Simulation summary

LDA gives a sheet of VSe2 (space group P-3m1) (2 layers) a density of states within about 0.2 eV of the Fermi level of 0.773 states/eV per atom and a largest spin moment on one atom of 0.000 μB.

r²SCAN gives a (100)-oriented surface of CaPd$_2$Si$_2$ (space group I4/mmm) (8.3 Å film) (remark: doubtful) a density of states within about 0.2 eV of the Fermi level of 0.564 states/eV per atom.

vdW-DF2 predicts that a nanosheet of TiSSe (space group P6$_3$mc) (3 layers) (remark: doubtful: the k-mesh, or the interpolation on it, may be too coarse) has a density of states within about 0.2 eV of the Fermi level of 0.232 states/eV per atom.

r²SCAN gives a (100)-oriented surface of CoNi$_2$Si$_6$ (space group I4/mmm) (7.6 Å film) a density of states within about 0.2 eV of the Fermi level of 0.245 states/eV per atom.